According to LDA, zincblende SiGe (F-43m) has a lattice parameter a of 5.498 angstrom, a theoretical density of 4.026 g/cc and a nearest-neighbor distance averaged over all atoms of 2.381 angstrom.

According to rev-vdW-DF2, hexagonal TaMoS4 (P-6m2) (+1.5% biaxial strain in the (0001) plane) has a lattice parameter a of 3.295 angstrom, a c lattice constant of 12.18 angstrom, a theoretical density of 5.875 g/cc, a nearest-neighbor distance averaged over all atoms of 2.455 angstrom, a min. Ta–1NN distance of 2.470 angstrom and a longest center-to-vertex distance in the Ta coordination polyhedron of 2.470 angstrom.

According to PBEsol, HfZrTi2O8 (Pm) (-1.5% uniaxial strain along [010]) has a lattice parameter a of 5.624 angstrom, a cell parameter along the b axis of 3.302 angstrom, a c lattice constant of 7.226 angstrom, a theoretical density of 6.485 g/cc, a nearest-neighbor distance averaged over all atoms of 1.976 angstrom and a min. O–1NN distance of 1.912 angstrom.

According to PBE+U, monoclinic NiIn2O4 (C2) has a lattice parameter a of 9.502 angstrom, a cell parameter along the b axis of 5.655 angstrom, a c lattice constant of 6.523 angstrom and a conventional unit-cell parameter β of 90.40 deg.

At the PBE level, orthorhombic YFeCu (Imma) (-1% biaxial strain in the (001) plane) shows a lattice parameter a of 5.020 angstrom, a cell parameter along the b axis of 5.115 angstrom, a c lattice constant of 7.625 angstrom, a theoretical density of 7.066 g/cc, a nearest-neighbor distance averaged over all atoms of 2.678 angstrom and a min. Y–1NN distance of 2.966 angstrom.

According to PBEsol, cubic NaBaCeSbO6 (F-43m) (-1.5% uniaxial strain along [111]) has a lattice parameter a of 8.380 angstrom, a theoretical density of 5.850 g/cc and a ⟨ε⊥⟩ of 0.561 %.

At the r2SCAN level, monoclinic CuAl3 (C2/m) shows a lattice parameter a of 8.991 angstrom, a cell parameter along the b axis of 2.795 angstrom, a c lattice constant of 4.753 angstrom, a theoretical density of 4.093 g/cc, a nearest-neighbor distance averaged over all atoms of 2.661 angstrom and a conventional unit-cell parameter β of 101.0 deg.

According to PBE, monoclinic Ga2Al2As3Bi (Pm) (-0.5% uniaxial strain along [100]) has a lattice parameter a of 7.207 angstrom, a cell parameter along the b axis of 4.189 angstrom, a c lattice constant of 7.262 angstrom, a theoretical density of 5.033 g/cc, a nearest-neighbor distance averaged over all atoms of 2.519 angstrom and a min. Al–1NN distance of 2.467 angstrom.